Simulation summary

Within r2SCAN with HSE06 band edges, a Se antisite on the O site (SeO) in La4Si2O7Se3 (I41/amd, tetragonal) (8e site, x = 0, y = 0.25, z = 0.14, in the growth limit that most favours the defect) is found to have a midgap formation energy of 1.67 eV.

Within DD-RSH-CAM, F on O's site in monoclinic ZrO2 (P21/c) (site 4e at 0.43 0.17 0.66) (remark: further charges may be stable) is found to have a ZPL for capture of a valence-band hole (initial charge state 0) of 5.82 eV, a relaxation energy for hole capture in charge state 0 of 0.93 eV, a mean phonon energy of the q → q + 1 hole-capture transition with q = 0 of 71 meV, a Huang–Rhys factor S (lower bound, hole capture, q = 0) of 13.1, a classical nonradiative hole-trapping barrier (defect charge 0 before capture) of 6.44 eV and a photoluminescence peak energy for radiative recombination of a valence-band hole with the defect in charge state 0 of 4.89 eV.